Calculations on Au2NiSn4 (space group R-3m) with HSE12s yield a theoretical E_gap of 0.00 eV. Calculations on Cd2PbSn2Te5 (space group I4mm) (in the unit cell of PbSn2Zn2Te5) with HSE06 hybrid DFT yield a theoretical E_gap of 0.00 eV. Calculations on Cd4PbTe5 (space group R-3m) (P = 1.5 GPa) with r2SCAN meta-GGA yield a theoretical E_gap of 0.00 eV. With r2SCAN meta-GGA, we obtain for GeNaP (space group R3m) a theoretical E_gap of 0.89 eV. Calculations on AlFe6Ge (space group P-6m2) (spin-unpolarized) with HISS yield a theoretical E_gap of 0.00 eV. With HSEsol, we obtain for NiAs-type NbS (space group P63/mmc) (started as NiAs type) a theoretical E_gap of 0.00 eV. With PBEsol+DMFT, we obtain for CuNiSe4Sn (space group Imma) a theoretical E_gap of 0.00 eV. With r2SCAN meta-GGA, we obtain for CuGe2MnSr (space group I-4m2) (+3% uniaxial deformation along [001], cell otherwise fixed) a theoretical E_gap of 0.00 eV. Calculations on CCr4SZn2 (space group P-3m1) with PBEsol+SOC (remark: not the ground state) yield a theoretical E_gap of 0.00 eV. Calculations on Cu2Sn2Te3 (space group P21/c) (P = 4 GPa) with HSE06 hybrid DFT yield a theoretical E_gap of 0.00 eV. Calculations on NiSb4Te7 (space group P-3m1) with WC yield a theoretical E_gap of 0.00 eV. With HSE06 hybrid DFT, we obtain for Al3Ti4 (space group P6/mmm) (uniaxial strain ∥ [11-20]: -1%) a theoretical E_gap of 0.00 eV. With HSE06 hybrid DFT, we obtain for CdMg2Se4TeZn2 (space group Cm) (Cm atomic arrangement with 47% mixed pairs) a theoretical E_gap of 1.57 eV. With r2SCAN meta-GGA, we obtain for orthorhombic Br3CsPb a theoretical E_gap of 3.28 eV. With PBEsol+DMFT, we obtain for CuO3Ru (space group R-3) (in the unit cell of FeCuO3) a theoretical E_gap of 0.00 eV. Calculations on Ba2S2Te2Zr (space group I4/mmm) (+3% uniaxial deformation along [001], cell otherwise fixed) with DFT-LDA yield a theoretical E_gap of 0.00 eV. With PBEsol+D3(BJ), we obtain for BiF3 (space group P63/mmc) (P = 5 GPa) a theoretical E_gap of 5.37 eV. Calculations on Mg3Y4Ag (space group P4/mmm) (-1% biaxial strain in the (110) plane) with HSE06 hybrid DFT yield a theoretical E_gap of 0.00 eV. Calculations on B4Ir5Lu2 (space group Fmmm) with HSEsol+SOC yield a theoretical E_gap of 0.00 eV. With HSE06 hybrid DFT, we obtain for In2C3N6 (space group C2/m) a theoretical E_gap of 2.41 eV. Calculations on AlRe2V3 (space group P4/mmm) (in the unit cell of V3Ta2Al) with r2SCAN meta-GGA yield a theoretical E_gap of 0.00 eV. Calculations on Al6AsP5 (space group Cm) (uniaxial strain ∥ [001]: +2%) with DFT (PBEsol) yield a theoretical E_gap of 1.32 eV. With DFT (PBEsol), we obtain for Al5Sc3 (space group Cmmm) a theoretical E_gap of 0.00 eV. With r2SCAN+D3(BJ), we obtain for S2TeZr (space group Pm) (+3% biaxial strain in (001), no Poisson relaxation) a theoretical E_gap of 0.53 eV.